DFT results

MnNa2F4 (Pbam) by r2SCAN+U → net magnetic moment μ 0.00 Bohr magnetons per atom